Simulation summary

At the HSE06@PBE level, Sb2S3 [P-3m1] shows a computed lowest direct band-gap energy E_dir of 0.732 eV. As measured, Sb2S3 (Pnma) has a smallest direct gap of 1.72 eV (single crystal, optical absorption).
According to PBE+D3(BJ), a sheet of CuBr2 [C2/m] (4 layers) has a density of states N(E) averaged over approximately EF ± 0.2 eV of 0.688 states/eV per atom.
According to BLYP, a substitutional Hg impurity at the In site (HgIn) in β-tin-type indium antimonide (under -1% of biaxial strain in the (001) plane, 6.25% Hg) has a density of states N(E) averaged over approximately EF ± 0.4 eV of 0.417 states/eV per atom.
At the revPBE level, a neutral O-site vacancy (VO) (site 6 of 6) in MgZn2O3 [P3m1] (36-atom cell, from the pure elements) (remark: doubtful: it includes the strain energy of another functional's geometry) shows an E_f of 3.19 eV.
According to DFT-PBE, a neutral P-on-Al antisite in AlP [Imm2] (under +0.8% of biaxial strain in the (110) plane, 32-atom cell, Al-rich) has an E_f of 4.26 eV.
According to DFT-PBE, Zr2BC (10-10) [R-3m] (5.8 Å film) has a mean nearest-neighbour (NN) spacing of 2.225 Å, a geometric slab thickness excluding atomic radii of 4.625 Å and a closest atom–atom distance of 2.133 Å.
According to PET-MAD-S 1.6+D3(BJ) (machine-learned potential), a neutral H interstitial defect (H_i) in Ga4Te2SeS [P3m1] (32-atom cell, from the pure elements) has an E_f of 1.11 eV.
According to PET-MAD-S 1.6 (machine-learned potential), In substituting for Pb in PbGeSTe [R3m] (1 in 7) has a substitution energy of 0.29 eV.